Q: What does r²SCAN+rVV10 give for LiCrSi2O6 pyroxene (C2/c) (ferromagnetic configuration)?
A: The formation energy from the elements is -2.84 eV atom⁻¹.

Q: What does DFT-PBE give for quartz (silicon(IV) oxide) (P3221) (remark: doubtful)?
A: The direction-averaged hole mass mh (harmonic mean) is 3.631 m_e.